{"formula": "NbBiI", "sg": "P3m1", "xc": "PBE+D3(BJ)", "volumetric mass density [g cm⁻³]": 8.886, "mean distance to the closest neighbouring atom [Å]": 2.864, "lattice parameter along the a axis [Å]": 3.459, "cell length c [Å]": 7.733, "avg. NN distance at the Bi site (3 neighbors) [Å]": 3.039}
{"formula": "SrCaHfSnO6", "sg": "F-43m, cubic", "xc": "PBEsol", "volumetric mass density [g cm⁻³]": 6.465, "mean distance to the closest neighbouring atom [Å]": 2.197, "lattice parameter along the a axis [Å]": 8.119, "avg. NN distance at the Sr site (12 neighbors) [Å]": 2.870}
{"formula": "Nb2S2SeTe", "sg": "P3m1, trigonal", "xc": "rev-vdW-DF2", "volumetric mass density [g cm⁻³]": 5.825, "mean distance to the closest neighbouring atom [Å]": 2.550, "lattice parameter along the a axis [Å]": 3.450, "cell length c [Å]": 12.63, "avg. NN distance at the Nb site (6 neighbors) [Å]": 2.594}
{"formula": "HfNb3O8", "sg": "P-42m, tetragonal", "xc": "r2SCAN", "volumetric mass density [g cm⁻³]": 7.475, "mean distance to the closest neighbouring atom [Å]": 2.004, "lattice parameter along the a axis [Å]": 5.031, "cell length c [Å]": 5.137, "avg. NN distance at the Nb site (4 neighbors) [Å]": 2.012}
{"formula": "W2MoReTe8", "sg": "Pmm2, orthorhombic", "xc": "r2SCAN+rVV10", "volumetric mass density [g cm⁻³]": 8.949, "mean distance to the closest neighbouring atom [Å]": 2.706, "lattice parameter along the a axis [Å]": 3.497, "unit cell dimension b [Å]": 14.38, "cell length c [Å]": 6.164, "avg. NN distance at the Te site (3 neighbors) [Å]": 2.729}
{"formula": "Pd2Ge", "sg": "Pnma, orthorhombic", "xc": "PBEsol", "volumetric mass density [g cm⁻³]": 10.63, "mean distance to the closest neighbouring atom [Å]": 2.452, "lattice parameter along the a axis [Å]": 6.390, "unit cell dimension b [Å]": 3.719, "cell length c [Å]": 7.505, "avg. NN distance at the Pd site (13 neighbors) [Å]": 2.864, "experiment": "Pd2Ge (Fe2P type, P-62m): density 10.69 g/cm³ (X-ray density)"}
{"formula": "Co2FeCd", "sg": "P4/mmm, tetragonal", "xc": "PBE", "volumetric mass density [g cm⁻³]": 8.903, "mean distance to the closest neighbouring atom [Å]": 2.522, "lattice parameter along the a axis [Å]": 2.900, "cell length c [Å]": 6.345, "avg. NN distance at the Cd site (8 neighbors) [Å]": 2.759}
{"formula": "RbYAg8", "sg": "C2/m", "xc": "PBE", "volumetric mass density [g cm⁻³]": 7.367, "mean distance to the closest neighbouring atom [Å]": 2.895, "lattice parameter along the a axis [Å]": 13.65, "unit cell dimension b [Å]": 4.509, "cell length c [Å]": 7.971, "conventional unit cell angle β [degrees]": 107.7}
{"formula": "HfWV2O8", "sg": "Cmm2, orthorhombic", "xc": "PBEsol", "volumetric mass density [g cm⁻³]": 7.551, "mean distance to the closest neighbouring atom [Å]": 1.937, "lattice parameter along the a axis [Å]": 6.548, "unit cell dimension b [Å]": 6.661, "cell length c [Å]": 5.971, "avg. NN distance at the V site (6 neighbors) [Å]": 1.975}
{"formula": "ScB3N4", "sg": "P-43m, cubic", "xc": "PBEsol", "volumetric mass density [g cm⁻³]": 3.584, "mean distance to the closest neighbouring atom [Å]": 1.688, "lattice parameter along the a axis [Å]": 3.954, "avg. NN distance at the Sc site (4 neighbors) [Å]": 1.920}
{"formula": "AgLiTaNbO6", "sg": "R3, rhombohedral", "xc": "LDA", "volumetric mass density [g cm⁻³]": 7.271, "mean distance to the closest neighbouring atom [Å]": 1.968, "lattice parameter along the a axis [Å]": 5.275, "cell length c [Å]": 13.78, "avg. NN distance at the Ag site (6 neighbors) [Å]": 2.474}
{"formula": "zinc-blende tantalum carbide", "xc": "PBEsol", "volumetric mass density [g cm⁻³]": 11.66, "mean distance to the closest neighbouring atom [Å]": 2.074, "lattice parameter along the a axis [Å]": 4.791, "avg. NN distance at the Ta site (4 neighbors) [Å]": 2.074, "experiment": "TaC (fcc, Fm-3m): density 14.5 g/cm³"}